Simulation summary

Compound	Space group	System	Functional	Computed E<sub>gap</sub> [eV]
NbWMo2Si2Ge6	Imm2	-	LDA	0.0
NbRuRhAl	-	(110) film, about 8 Å thick, with Ga for the outermost Al	HSEsol	0.0
AuRbS<sub>2</sub> (100) surface	Cmcm, #63	5.7 Å film	HSE	2.1
Cd<sub>3</sub>Mg<sub>2</sub>S<sub>5</sub> (100) surface	I-4m2, #119	8.2 Å film	HSE	3.2
InScLa<sub>2</sub>O<sub>6</sub> (010) surface	P2<sub>1</sub>/c, #14	5.7 Å film	HSE	4.2
ZrHfS<sub>2</sub>Se<sub>2</sub>	C2/m, #12	atomically thin sheet, 3 layers	HSE06+D3(BJ)	1.4
CrSCl	Pmmn	sheet, 2 layers	HSE12	2.4
Ni<sub>3</sub>Ge<sub>2</sub>	Pmma, #51	-	HSEsol	0.0
Pb<sub>2</sub>HgMgP<sub>4</sub>	I-4, #82	-	HSE	0.3
HgCd<sub>3</sub>S<sub>4</sub> (110) surface	Pmn2<sub>1</sub>, #31	10.8 Å film	HLE17	2.2
Au5Ag6Ga	-	(001) film, about 12 Å thick ({110} on the underlying tetragonal axes), with Cd for the outermost Ag	HSEsol	0.0
Zn<sub>4</sub>STe<sub>3</sub> (100) surface	I-42m, #121	8.8 Å film	HSE	1.4